Relaxed structures from a DFT study of Ag on Ge's site at the 90° Shockley partial in Ge (Fd-3m)

They can include metastable forms and reference structures, such as a clean host or a free molecule. Learned potentials proposed many of the starting structures, and made any amorphous part.

The defect in the dipole's cell (AgGe575, net moment 1 μB), relaxed in r2SCAN:
576
Lattice="19.6782 -19.7375 0.0104 21.9969 19.7375 -0.0297 0 0 16.0607" pbc="T T T"
Ge 20.501 -16.854 0.011
Ge 22.782 -16.014 0.011
Ge 15.726 -13.574 0.01
Ge 22.694 -13.556 0.008
Ge 18.046 -12.742 0.012
Ge 24.973 -12.687 0.007
Ge 11.005 -10.304 0.015
Ge 18.019 -10.273 0.009
Ge 24.951 -10.244 0.004
Ge 20.343 -9.451 0.007
Ge 20.377 -6.988 0.009
Ge 27.279 -6.981 -0.003
Ge 15.732 -6.162 0.002
Ge 22.702 -6.161 0.005
Ge 29.586 -6.177 0.021
Ge 8.613 -6.145 0.007
Ge 15.836 -3.69 0.003
Ge 22.812 -3.701 0.007
Ge 29.631 -3.73 0.035
Ge 3.83 -2.876 0.016
Ge 18.21 -2.881 0.003
Ge 25.145 -2.873 -0.001
Ge 18.524 -0.427 0.009
Ge 1.125 0.416 0.023
Ge 20.86 0.416 -0.008
Ge 28.167 2.834 -0.009
Ge 35.507 2.804 0
Ge 7.671 2.922 -0.006
Ge 21.152 2.869 0.003
Ge 14.355 3.021 0.015
Ge 30.586 3.573 0.047
Ge 23.498 3.701 0.003
Ge 37.813 3.696 -0.008
Ge 16.659 3.764 0.002
Ge 30.64 6.081 0.016
Ge 16.721 6.2 0.002
Ge 23.609 6.163 0
Ge 32.989 6.923 -0.009
Ge 19.027 7.005 -0.003
Ge 25.95 6.974 0.003
Ge 25.982 9.443 -0.003
Ge 19.049 9.452 -0.004
Ge 14.457 10.258 0.011
Ge 21.352 10.281 -0.01
Ge 28.317 10.255 0.004
Ge 14.434 12.696 0.041
Ge 21.317 12.738 -0.015
Ge 28.292 12.736 -0.009
Ge 16.725 13.5 -0.021
Ge 23.621 13.565 -0.016
Ge 23.524 16.025 -0.019
Ge 18.9 16.832 -0.023
Ge 31.943 -2.973 0.146
Ge 3.492 -0.412 0.076
Ge 7.947 0.452 0.07
Ge 13.921 0.642 0.274
Ge 32.508 -0.66 0.853
Ge 11.601 0.652 1.304
Ge 34.832 -0.644 1.779
Ge 11.04 3.005 1.841
Ge 12.198 -6.084 1.942
Ge 12.234 -3.578 1.875
Ge 8.714 7.071 1.937
Ge 17.04 -16.857 2.015
Ge 19.335 -16.016 2.02
Ge 19.231 -13.559 2.016
Ge 26.122 -13.523 1.998
Ge 14.5 -12.8 2.017
Ge 21.534 -12.731 2.014
Ge 14.5 -10.302 2.01
Ge 21.502 -10.273 2.011
Ge 28.377 -10.244 1.982
Ge 16.839 -9.465 2.019
Ge 30.691 -9.492 2.001
Ge 9.837 -9.44 2.024
Ge 23.806 -9.436 2.013
Ge 30.686 -7.073 2.008
Ge 16.876 -6.985 2.022
Ge 23.836 -6.985 2.013
Ge 9.844 -6.928 2.01
Ge 19.221 -6.171 2.018
Ge 26.145 -6.165 2.005
Ge 5.036 -3.688 2.029
Ge 19.329 -3.703 2.023
Ge 26.236 -3.711 2.012
Ge 35.242 -3.038 2.015
Ge 21.679 -2.875 2.013
Ge 28.547 -2.908 2.046
Ge 7.357 -2.825 2.041
Ge 14.679 -2.817 1.988
Ge 21.944 -0.418 2.009
Ge 28.769 -0.444 1.998
Ge 17.489 0.421 2.039
Ge 24.303 0.415 1.973
Ge 39.353 0.415 1.963
Ge 4.261 2.888 2.012
Ge 17.717 2.878 2.013
Ge 24.64 2.866 2.01
Ge 34.163 3.52 2
Ge 20.039 3.704 2.012
Ge 27.028 3.665 2.019
Ge 6.506 3.772 1.978
Ge 13.269 3.9 1.995
Ge 34.154 6.045 1.994
Ge 27.117 6.14 2.011
Ge 20.145 6.161 2.005
Ge 13.296 6.307 2.007
Ge 29.483 6.922 2.04
Ge 15.607 7.033 2.008
Ge 22.465 6.995 2.005
Ge 29.505 9.427 2.013
Ge 15.613 9.462 2.014
Ge 22.5 9.456 2.001
Ge 17.907 10.275 2.004
Ge 24.821 10.282 2.001
Ge 17.872 12.718 2
Ge 24.797 12.748 1.996
Ge 20.157 13.554 1.994
Ge 27.117 13.58 1.998
Ge 20.058 16.005 1.985
Ge 22.334 16.848 1.985
Ge 22.007 19.309 1.986
Ge 32.977 -6.289 2.092
Ge 32.972 -3.867 2.148
Ge 15.175 -0.384 2.083
Ge 4.666 0.436 2.084
Ge 31.694 2.761 2.118
Ge 7.081 -0.354 2.194
Ge 31.052 0.366 2.471
Ge 11.739 -0.354 3.608
Ge 35.816 0.359 3.835
Ge 11.131 -2.764 3.91
Ge 38.207 -0.439 3.936
Ge 9.883 3.856 3.861
Ge 9.87 6.279 3.921
Ge 20.509 -16.85 4.027
Ge 22.788 -16.009 4.029
Ge 15.728 -13.583 4.019
Ge 22.688 -13.558 4.022
Ge 18.048 -12.749 4.022
Ge 24.975 -12.726 4.016
Ge 11.006 -10.305 4.027
Ge 18.022 -10.282 4.021
Ge 24.938 -10.282 4.015
Ge 20.344 -9.459 4.02
Ge 27.231 -9.463 3.998
Ge 13.335 -9.43 4.009
Ge 20.378 -6.997 4.02
Ge 27.234 -7.036 4.01
Ge 13.352 -6.925 3.986
Ge 29.544 -6.304 4.011
Ge 22.698 -6.165 4.019
Ge 8.683 -6.055 4.029
Ge 15.714 -6.131 4.027
Ge 29.569 -3.899 4.027
Ge 36.354 -3.787 4.042
Ge 22.802 -3.708 4.018
Ge 15.789 -3.649 4.035
Ge 8.671 -3.532 4.022
Ge 3.803 -2.886 4.026
Ge 18.184 -2.865 4.032
Ge 25.123 -2.882 4.016
Ge 3.469 -0.423 4.03
Ge 25.337 -0.424 4.006
Ge 1.139 0.424 4.001
Ge 20.852 0.418 4.047
Ge 27.652 0.381 3.982
Ge 35.492 2.824 3.977
Ge 14.291 2.911 3.981
Ge 21.156 2.872 4.021
Ge 7.617 3.018 4.013
Ge 16.605 3.708 4.016
Ge 23.502 3.705 4.016
Ge 37.811 3.687 3.985
Ge 16.699 6.161 4.014
Ge 23.615 6.171 4.011
Ge 32.995 6.923 4.011
Ge 19.009 6.979 4.012
Ge 25.958 6.991 4.012
Ge 12.158 7.072 4.013
Ge 19.04 9.43 4.007
Ge 12.154 9.49 4.019
Ge 25.998 9.468 4.008
Ge 14.47 10.236 4.032
Ge 21.342 10.269 4.009
Ge 28.338 10.297 4.012
Ge 21.311 12.726 4.003
Ge 28.338 12.794 4.003
Ge 16.731 13.511 4.02
Ge 23.611 13.555 4.001
Ge 23.508 16.012 3.994
Ge 18.915 16.844 3.995
Ge 18.487 -0.41 4.092
Ge 14.034 0.447 4.065
Ge 28.154 2.816 4.052
Ge 30.639 6.085 4.081
Ge 14.46 12.655 4.06
Ge 31.801 -3.007 4.161
Ge 30.599 3.582 4.151
Ge 8.044 0.629 4.299
Ge 31.213 -0.663 4.73
Ge 10.355 0.641 5.342
Ge 28.907 -0.646 5.788
Ge 34.923 -0.458 5.927
Ge 39.366 0.413 5.944
Ge 10.918 2.983 5.87
Ge 17.019 -16.863 6.03
Ge 19.32 -16.027 6.034
Ge 19.223 -13.567 6.034
Ge 26.119 -13.509 6.039
Ge 14.553 -12.742 6.026
Ge 21.527 -12.741 6.032
Ge 14.528 -10.264 6.014
Ge 21.492 -10.284 6.031
Ge 28.384 -10.256 6
Ge 23.795 -9.456 6.023
Ge 30.684 -9.461 6.033
Ge 9.837 -9.444 6.036
Ge 16.861 -9.447 6.026
Ge 16.892 -6.977 6.024
Ge 23.817 -7.009 6.027
Ge 30.682 -7.041 6.04
Ge 9.844 -6.938 6.033
Ge 19.235 -6.167 6.027
Ge 26.122 -6.203 6.019
Ge 12.193 -6.091 6.01
Ge 26.182 -3.768 6.027
Ge 5.016 -3.708 6.026
Ge 19.343 -3.705 6.028
Ge 12.222 -3.587 5.986
Ge 28.485 -3.028 6.012
Ge 21.69 -2.874 6.028
Ge 35.18 -2.93 6.013
Ge 7.318 -2.821 6.019
Ge 21.972 -0.421 6.04
Ge 24.3 0.426 6.028
Ge 4.265 2.9 6.027
Ge 17.702 2.874 6.032
Ge 24.628 2.877 6.03
Ge 13.229 3.744 5.998
Ge 20.033 3.697 6.027
Ge 27 3.691 6.033
Ge 34.315 3.663 6.021
Ge 6.515 3.794 6.042
Ge 34.231 6.139 6.012
Ge 13.264 6.191 6.006
Ge 20.141 6.158 6.022
Ge 27.105 6.16 6.026
Ge 8.729 7.048 5.956
Ge 15.576 6.98 6.023
Ge 22.464 6.985 6.021
Ge 15.602 9.416 6.032
Ge 22.498 9.448 6.017
Ge 29.496 9.455 6.028
Ge 17.901 10.24 6.016
Ge 24.819 10.271 6.017
Ge 17.881 12.68 6.011
Ge 24.789 12.737 6.01
Ge 20.157 13.553 6.009
Ge 27.108 13.563 6.01
Ge 20.073 16.011 6.003
Ge 22.35 16.852 6.004
Ge 22.046 19.319 5.982
Ge 32.986 -6.28 6.065
Ge 32.964 -3.862 6.106
Ge 14.635 -2.814 6.07
Ge 6.797 -0.383 6.128
Ge 4.491 0.432 6.066
Ge 17.318 0.429 6.105
Ge 31.991 2.797 6.126
Ge 29.459 6.967 6.052
Ge 14.892 -0.345 6.207
Ge 32.648 0.384 6.359
Ge 10.224 -0.388 7.621
Ge 10.852 -2.801 7.917
Ge 27.919 0.347 7.872
Ge 36.041 0.374 7.918
Ge 9.886 3.845 7.912
Ge 20.5 -16.854 8.046
Ge 22.781 -16.016 8.044
Ge 15.735 -13.566 8.041
Ge 22.692 -13.558 8.04
Ge 18.053 -12.737 8.043
Ge 24.971 -12.69 8.037
Ge 11.009 -10.297 8.044
Ge 18.023 -10.269 8.04
Ge 24.947 -10.248 8.034
Ge 13.346 -9.455 8.024
Ge 20.345 -9.448 8.039
Ge 27.248 -9.429 8.008
Ge 13.379 -6.965 8.001
Ge 20.378 -6.986 8.041
Ge 27.272 -6.99 8.026
Ge 15.734 -6.158 8.034
Ge 22.702 -6.161 8.037
Ge 29.579 -6.19 8.042
Ge 8.613 -6.144 8.039
Ge 36.341 -3.8 7.992
Ge 8.529 -3.666 8.028
Ge 15.838 -3.688 8.036
Ge 22.809 -3.699 8.04
Ge 18.212 -2.878 8.038
Ge 25.139 -2.873 8.032
Ge 18.527 -0.425 8.049
Ge 25.504 -0.428 7.966
Ge 38.344 -0.437 7.978
Ge 20.866 0.416 8.038
Ge 28.207 2.812 7.993
Ge 35.527 2.815 8.028
Ge 7.669 2.921 8.025
Ge 21.153 2.869 8.038
Ge 14.354 3.021 8.047
Ge 23.5 3.701 8.041
Ge 37.826 3.704 8.022
Ge 16.657 3.764 8.036
Ge 30.65 6.085 8.036
Ge 16.72 6.2 8.036
Ge 23.608 6.163 8.033
Ge 9.862 6.267 7.965
Ge 32.998 6.933 8.016
Ge 12.16 7.042 8.009
Ge 19.026 7.005 8.031
Ge 25.95 6.975 8.037
Ge 25.982 9.445 8.03
Ge 12.157 9.466 8.016
Ge 19.049 9.451 8.03
Ge 14.466 10.236 8.037
Ge 21.351 10.283 8.024
Ge 28.315 10.261 8.039
Ge 21.318 12.74 8.02
Ge 28.291 12.74 8.025
Ge 16.73 13.502 8.002
Ge 23.621 13.567 8.019
Ge 23.526 16.027 8.017
Ge 18.908 16.833 8.002
Ge 29.621 -3.747 8.053
Ge 31.941 -3.01 8.141
Ge 3.831 -2.875 8.051
Ge 3.49 -0.412 8.115
Ge 1.122 0.416 8.067
Ge 7.944 0.451 8.101
Ge 30.623 3.578 8.062
Ge 14.45 12.663 8.054
Ge 13.92 0.643 8.307
Ge 32.49 -0.656 8.588
Ge 11.6 0.651 9.336
Ge 34.768 -0.644 9.723
Ge 12.234 -3.578 9.906
Ge 11.038 3.005 9.872
Ge 19.23 -13.559 10.049
Ge 26.122 -13.521 10.03
Ge 14.502 -12.798 10.047
Ge 21.534 -12.73 10.046
Ge 14.503 -10.3 10.04
Ge 21.504 -10.272 10.044
Ge 28.377 -10.24 10.013
Ge 30.687 -9.481 10.034
Ge 23.808 -9.434 10.044
Ge 30.683 -7.056 10.042
Ge 23.84 -6.983 10.044
Ge 9.845 -6.929 10.042
Ge 26.149 -6.159 10.034
Ge 12.199 -6.085 9.974
Ge 26.248 -3.708 10.04
Ge 35.236 -3.027 10.01
Ge 14.679 -2.817 10.02
Ge 21.99 -0.419 10.04
Ge 28.832 -0.442 9.984
Ge 24.373 0.403 10.003
Ge 39.341 0.413 10.025
Ge 4.262 2.89 10.045
Ge 17.717 2.88 10.047
Ge 24.664 2.859 10.035
Ge 34.168 3.525 10.019
Ge 27.058 3.642 10.032
Ge 20.039 3.704 10.045
Ge 6.506 3.773 10.01
Ge 13.268 3.9 10.028
Ge 34.159 6.049 10.018
Ge 27.129 6.124 10.031
Ge 20.145 6.161 10.038
Ge 13.296 6.307 10.04
Ge 15.607 7.035 10.044
Ge 22.465 6.994 10.038
Ge 8.714 7.073 9.968
Ge 29.508 9.422 10.042
Ge 22.5 9.456 10.034
Ge 17.905 10.279 10.035
Ge 24.821 10.281 10.034
Ge 17.867 12.722 10.03
Ge 24.796 12.748 10.03
Ge 20.153 13.557 10.027
Ge 27.117 13.58 10.033
Ge 20.052 16.008 10.017
Ge 22.33 16.849 10.021
Ge 22 19.31 10.037
Ge 17.037 -16.858 10.053
Ge 19.333 -16.017 10.055
Ge 16.841 -9.464 10.05
Ge 9.839 -9.441 10.055
Ge 16.879 -6.983 10.054
Ge 32.989 -6.323 10.092
Ge 19.225 -6.169 10.051
Ge 32.99 -3.91 10.132
Ge 5.035 -3.687 10.064
Ge 19.336 -3.701 10.057
Ge 21.689 -2.873 10.05
Ge 28.556 -2.895 10.062
Ge 7.357 -2.826 10.073
Ge 15.175 -0.384 10.117
Ge 4.666 0.437 10.119
Ge 17.489 0.423 10.073
Ge 31.729 2.715 10.112
Ge 29.492 6.915 10.063
Ge 15.612 9.463 10.05
Ge 7.081 -0.354 10.227
Ge 31.151 0.278 10.321
Ge 11.739 -0.355 11.639
Ge 11.13 -2.765 11.941
Ge 35.682 0.324 11.864
Ge 9.884 3.858 11.893
Ge 24.982 -12.713 12.047
Ge 24.951 -10.264 12.046
Ge 13.334 -9.433 12.039
Ge 27.247 -9.434 12.028
Ge 27.261 -6.997 12.041
Ge 13.353 -6.926 12.016
Ge 29.571 -6.225 12.044
Ge 25.429 -0.427 12.044
Ge 38.127 -0.444 11.973
Ge 1.14 0.426 12.041
Ge 27.783 0.363 12.044
Ge 35.461 2.804 12.008
Ge 14.291 2.91 12.012
Ge 21.165 2.87 12.048
Ge 7.618 3.021 12.044
Ge 16.604 3.711 12.049
Ge 23.514 3.698 12.038
Ge 37.79 3.671 12.019
Ge 16.698 6.165 12.049
Ge 23.621 6.166 12.039
Ge 9.87 6.283 11.952
Ge 32.996 6.915 12.038
Ge 19.008 6.982 12.043
Ge 25.967 6.98 12.034
Ge 12.158 7.077 12.043
Ge 19.038 9.434 12.038
Ge 12.151 9.498 12.049
Ge 26.002 9.459 12.034
Ge 21.34 10.27 12.04
Ge 28.342 10.29 12.041
Ge 21.307 12.727 12.034
Ge 28.34 12.789 12.034
Ge 16.721 13.523 12.046
Ge 23.609 13.554 12.034
Ge 23.503 16.012 12.027
Ge 18.898 16.848 12.022
Ge 20.511 -16.847 12.061
Ge 22.791 -16.003 12.062
Ge 15.717 -13.595 12.05
Ge 22.693 -13.55 12.054
Ge 18.04 -12.756 12.054
Ge 11.008 -10.309 12.057
Ge 18.02 -10.287 12.052
Ge 20.343 -9.46 12.052
Ge 20.383 -6.997 12.052
Ge 22.706 -6.161 12.052
Ge 8.684 -6.058 12.06
Ge 15.715 -6.132 12.058
Ge 29.647 -3.79 12.057
Ge 36.333 -3.773 12.058
Ge 22.822 -3.704 12.052
Ge 15.791 -3.649 12.066
Ge 8.671 -3.534 12.053
Ge 31.918 -2.955 12.096
Ge 3.8 -2.886 12.06
Ge 18.187 -2.864 12.063
Ge 25.151 -2.876 12.052
Ge 3.469 -0.422 12.066
Ge 18.5 -0.411 12.119
Ge 14.032 0.447 12.095
Ge 20.873 0.415 12.07
Ge 28.18 2.81 12.076
Ge 30.615 3.545 12.146
Ge 30.651 6.061 12.097
Ge 14.466 10.247 12.066
Ge 14.449 12.672 12.092
Ge 8.048 0.632 12.329
Ag 31.265 -0.558 12.688
Ge 10.357 0.642 13.372
Ge 10.92 2.985 13.901
Ge 14.518 -10.278 14.044
Ge 28.385 -10.246 14.03
Ge 12.192 -6.094 14.04
Ge 12.222 -3.589 14.015
Ge 7.318 -2.822 14.048
Ge 29.006 -0.514 13.998
Ge 34.749 -0.496 13.978
Ge 24.33 0.42 14.045
Ge 39.328 0.404 13.966
Ge 13.23 3.746 14.027
Ge 34.206 6.111 14.045
Ge 13.265 6.193 14.035
Ge 20.143 6.158 14.05
Ge 22.467 6.983 14.047
Ge 8.731 7.056 13.986
Ge 22.5 9.446 14.044
Ge 17.897 10.246 14.046
Ge 24.822 10.266 14.043
Ge 17.871 12.688 14.039
Ge 24.791 12.733 14.037
Ge 20.149 13.554 14.038
Ge 27.109 13.56 14.039
Ge 20.057 16.012 14.031
Ge 22.338 16.852 14.034
Ge 22.024 19.318 14.009
Ge 17.008 -16.869 14.059
Ge 19.313 -16.029 14.064
Ge 19.221 -13.568 14.064
Ge 26.122 -13.503 14.069
Ge 14.535 -12.764 14.058
Ge 21.527 -12.738 14.063
Ge 21.498 -10.279 14.061
Ge 16.853 -9.456 14.056
Ge 9.837 -9.45 14.066
Ge 23.803 -9.443 14.054
Ge 30.683 -9.446 14.061
Ge 16.889 -6.983 14.053
Ge 23.836 -6.992 14.059
Ge 30.678 -7.018 14.069
Ge 9.844 -6.942 14.063
Ge 32.974 -6.252 14.101
Ge 19.233 -6.17 14.056
Ge 26.144 -6.17 14.053
Ge 32.948 -3.813 14.13
Ge 5.017 -3.71 14.055
Ge 19.346 -3.707 14.056
Ge 26.243 -3.727 14.061
Ge 21.696 -2.874 14.056
Ge 28.553 -2.921 14.059
Ge 35.181 -2.938 14.058
Ge 14.634 -2.816 14.099
Ge 21.992 -0.421 14.064
Ge 4.499 0.435 14.095
Ge 17.32 0.427 14.128
Ge 4.269 2.903 14.057
Ge 17.704 2.872 14.059
Ge 24.636 2.873 14.056
Ge 34.276 3.617 14.056
Ge 20.036 3.696 14.051
Ge 27.007 3.686 14.054
Ge 6.518 3.798 14.072
Ge 27.108 6.154 14.053
Ge 29.467 6.947 14.074
Ge 15.573 6.989 14.056
Ge 15.595 9.43 14.068
Ge 29.499 9.44 14.055
Ge 6.801 -0.382 14.157
Ge 14.893 -0.347 14.234
Ge 31.926 2.749 14.167
Ge 32.452 0.318 14.669
Ge 10.226 -0.388 15.65
Ge 10.852 -2.802 15.946
Ge 35.971 0.359 15.932
Ge 9.887 3.846 15.941
Ge 27.252 -9.422 16.04
Ge 13.377 -6.969 16.031
Ge 36.333 -3.805 16.041
Ge 25.462 -0.424 16.032
Ge 38.3 -0.445 15.996
Ge 27.851 0.382 15.973
Ge 9.863 6.27 15.994
Ge 12.161 7.044 16.035
Ge 12.156 9.468 16.041
Ge 13.342 -9.46 16.054
Ge 8.53 -3.667 16.056
